DFT results

ScTi3Bi2P2 (P-3m1), P3m1 order with 2% unlike pairs / rMS-RPBEl (remark: doubtful: it includes the strain energy of another functional's geometry) / energy relative to the P3m1 order with 24% unlike pairs: -9.133 meV/atom